Compound  System  Theory  Remark  Result
decomposition of adsorbed Mo(CH2CHCH2)4 to adsorbed Mo(CH2CHCH2)3 and adsorbed CH2CHCH2 on Mo(110) with 11.4 preadsorbed O atoms per nm²  slab area 1.75 × 10⁻¹⁴ cm² per cell  harmonic transition-state theory on rev-vdW-DF2  this method missed its lab check on clean surfaces' barriers; the layer has a lower arrangement that the search missed; may be too fast, as any rise to the separated fragments isn't counted  200 °C forward rate constant, log10(k/s⁻¹) -3.3; 300 °C forward rate constant, log10(k/s⁻¹) -0.6; 400 °C forward rate constant, log10(k/s⁻¹) 1.3; log10 γ (reaction probability per gas-phase collision with the surface, no blocking by the layer, 300 °C) -9.0
CCO* → CO* + C* on Ir(100)  -  harmonic transition-state theory on RPBE//rev-vdW-DF2  -  200 °C forward rate constant, log10(k/s⁻¹) 6.8; 300 °C forward rate constant, log10(k/s⁻¹) 7.8; 400 °C forward rate constant, log10(k/s⁻¹) 8.6; log10 of the reverse rate coefficient in s⁻¹ per surface site at 300 °C, for unit coverages of the reacting species -1.3
SiCl2I2(ads) → SiClI2(ads) + Cl(ads) on CoSi2(110) with mixed Co/Si termination  -  harmonic transition-state theory on optB88-vdW//rev-vdW-DF2  the same calculation in rev-vdW-DF2 missed its lab check on barriers  200 °C forward rate constant, log10(k/s⁻¹) 7.7; 300 °C forward rate constant, log10(k/s⁻¹) 8.8; 400 °C forward rate constant, log10(k/s⁻¹) 9.5; log10 of the reverse rate coefficient in s⁻¹ per surface site at 300 °C, for unit coverages of the reacting species -0.5; log10 of the reactive sticking probability at 300 °C -0.1
N2H4* dissociation to 2 NH2* on Ru(10-15) pre-covered with 8.9 O atoms/nm²  slab area 1.35 × 10⁻¹⁴ cm² per cell  harmonic transition-state theory on r2SCAN+rVV10//rev-vdW-DF2  the same calculation in rev-vdW-DF2 missed its lab check on clean surfaces' barriers; the layer rearranges into a higher form than its reference, and a lower one may exist; the search may have missed a lower arrangement of the layer  200 °C forward rate constant, log10(k/s⁻¹) 0.9; 300 °C forward rate constant, log10(k/s⁻¹) 3.2; 400 °C forward rate constant, log10(k/s⁻¹) 4.8; log10 of the reverse rate coefficient in s⁻¹ per surface site at 300 °C, for unit coverages of the reacting species -4.8